tetragonal Al2YLaO6 in No. 123, at a pressure of 3 GPa by LDA → theoretical band gap 3.10 eV
rhombohedral In2CTe in No. 160, +2% (0001) biaxial strain by r²SCAN+rVV10 → theoretical band gap 0.00 eV
hexagonal Mo3NbTe8 in No. 187 by WC → theoretical band gap 0.00 eV
SnSi3O8 in P2/m, on the lattice of GeSi3O8 by GGA-PBEsol → theoretical band gap 3.88 eV
trigonal NaSbCl2I2 in No. 156, at a pressure of 3 GPa by RPBE+D3 → theoretical band gap 1.32 eV
trigonal InY2N3 in No. 164, at the lattice parameters of Sc2InN3 by GW (G0W0@PBEsol) → theoretical band gap 1.75 eV
orthorhombic Hf2LaKO6 in No. 38 by WC → theoretical band gap 3.39 eV
CuAu-ordered AlGaN2 in No. 115 by HSE06@PBE → theoretical band gap 3.94 eV
WVS4, sheet, +2.4% biaxial strain in its plane by r²SCAN → theoretical band gap 0.00 eV
rhombohedral FePSe3 in No. 148, -1.5% (0001) biaxial strain by LDA (remark: doubtful) → theoretical band gap 0.00 eV [lab value: unstrained FePSe3 (rhombohedral, R-3): optical gap 1.3 eV]
monoclinic Ni2GeSi in No. 11, +1.6% (100) biaxial strain by r²SCAN → theoretical band gap 0.00 eV
h-BN in No. 194, at a pressure of 1.5 GPa by GW (G0W0@PBE) → theoretical band gap 4.85 eV [lab value: BN (hexagonal, P63/mmc) at ambient pressure: band gap 5.96 eV (indirect)]
tetragonal Hg2CaSb2 in No. 139, at a pressure of 4 GPa by WC → theoretical band gap 0.00 eV
K2ClBr in R-3m, +0.5% biaxial strain in the (0001) plane by HSE06@PBE → theoretical band gap 5.71 eV
trigonal Ti2HfSr3O9 in No. 164, -3% (0001) biaxial strain by HSE → theoretical band gap 3.74 eV
Mg4TeSe3 in R3m, -3% biaxial strain in the (0001) plane, other dimensions held by GGA-PBE → theoretical band gap 1.54 eV
rhombohedral AlScMgO4 in No. 160, +1.5% (0001) biaxial strain by PBE0 → theoretical band gap 6.45 eV
rhombohedral AlGa5P2As4 in No. 146, at a pressure of 6 GPa by HSE06@PBE → theoretical band gap 1.85 eV
monoclinic Ga6SbPS4 in No. 12 by PBE+D3(BJ) → theoretical band gap 0.00 eV
hexagonal Pt3Ru5 in No. 187, -2% (0001) biaxial strain by GGA-PBEsol → theoretical band gap 0.00 eV
In2TeSe in P4/mmm, at 3 GPa by r²SCAN → theoretical band gap 0.00 eV
4H-ZnS in No. 186, starting from P63mc structure 1 by GW (G0W0@PBE) → theoretical band gap 3.29 eV [lab value: band gap 3.85 eV (4H)]
Sb2S3, 2D slab, isotropic in-plane strain of +1.5% by GGA-PBEsol → theoretical band gap 1.07 eV
KBaHfNbO6 in F-43m by HSE → theoretical band gap 3.80 eV
rhombohedral Zn4Mg4S5Se3 in No. 160, -3% (0001) biaxial strain by GGA-PBE → theoretical band gap 1.88 eV
trigonal SnTiS3Se in No. 156, -4.5% (0001) biaxial strain by PBEsol0 (remark: doubtful: the run may have ended in a false, metastable or unconverged electronic or spin state) → theoretical band gap 0.00 eV
RhSb3 in Im-3, -1.2% biaxial strain in the (001) plane by LDA → theoretical band gap 0.00 eV
macedonite (TiPbO3) by TPSS → theoretical band gap 1.74 eV
zinc-blende GaAs in F-43m, +1% biaxial strain in the (001) plane by LDA → theoretical band gap 0.00 eV [lab value: unstrained GaAs (sphalerite, F-43m): band gap 1.42 eV (298 K)]
monoclinic InSc5N6 in No. 12, -0.8% (001) biaxial strain by GGA-PBE → theoretical band gap 0.63 eV
WTe2, 2D slab, -1.5% uniaxial strain along the shortest lattice vector by GGA-PBEsol → theoretical band gap 1.23 eV
tetragonal TeMoO6 in No. 127 by HSE06@PBE → theoretical band gap 2.10 eV